Simulation summary

At the HSE level, LaSc3As4Se4 (Pm) shows an E_form of -1.44 eV atom⁻¹.
According to r²SCAN+SOC, Y3TiSn2N2 (No. 156) has a N(E) within ~0.2 eV of EF of 0.437 states/eV per atom.
At the HSEsol level, V2Os (P-3m1) shows a calculated VBM–CBM gap of 0.00 eV.
According to r²SCAN, BaRh2S6 (No. 162) has a N(E) within ~0.2 eV of EF of 0.467 states/eV per atom.
According to r²SCAN, RbKZrCl6 (No. 82) (remark: doubtful) has an effective mass of electrons of 2.43 mₑ.
According to PET-OMat-S (machine-learned potential), In5GaP6 (No. 156) has an average volume per atom of 25.5 Å^3/atom.
At the r²SCAN+SOC level, Cu2SnTe3 (No. 44) (+1% isotropic strain within the (010) plane) shows a N(E) within ~0.2 eV of EF of 0.100 states/eV per atom, a strain energy per atom of 1.709 meV atom⁻¹ and a direction-averaged in-plane stress σip (positive for tension) of 0.929 GPa.
At the r²SCAN level, Na2Sc2As2O (No. 139) shows an average volume per atom of 19.9 Å^3/atom.
At the LDA level, BaMoO4 (No. 141) shows an effective mass of electrons of 1.01 mₑ.
According to PET-OMat-S (machine-learned potential), PtWTe4 (R-3m) (remark: doubtful: it includes the strain energy of another functional's geometry) has an E_form of -0.07 eV atom⁻¹.
According to GGA-PBEsol, CdZnSnO4 (No. 51) (uniaxial ε_[001] = -3%, ε⊥ = 0) (remark: doubtful) has a harmonic mean of the directional hole effective masses of 2.715 mₑ.
According to GGA-PBEsol, W2N (No. 162) has a calculated VBM–CBM gap of 0.00 eV.